First-principles data

[r2SCAN meta-GGA] GaSrSbO (P63mc), at 600 kelvin: lattice contribution to the thermal conductivity parallel to a = 4.0 W/m·K, lattice thermal conductivity along the b axis = 4.0 W/m·K, κL along c = 1.5 W/m·K
[r2SCAN meta-GGA] titanium(IV) oxide-II (Pbcn), at 300 kelvin: lattice thermal conductivity = 7.6 W/m·K, lattice thermal conductivity κ_pure of isotopically pure material = 7.6 W/m·K, κL at 100 nm grain size = 5.7 W/m·K, lattice contribution to the thermal diffusivity = 2.5 mm²/s, volumetric specific heat at constant volume = 3.00 MJ/(m³ K), specific-heat-weighted anharmonic phonon linewidth in percent of frequency = 2.8 [experimental value: TiO2 (P42/mnm): thermal conductivity 8.4 W/(m K) (polycrystal, 300 K, sample density 4157 kg/m3)]